| compound | symmetry | case | theory | result |
|---|---|---|---|---|
| orthorhombic I3 Mo1 | No. 59 | iodine-site tellurium (site 2 of 4), 1/24 substitution | LDA | total magnetic moment per cell 1 μ_B |
| tetragonal Al1 Ba1 Ga1 Te4 | No. 125 | (1 0 0)-oriented surface, slab thickness = 12.6 Å | PBEsol | surface energy per unit area 0.23 J m⁻² |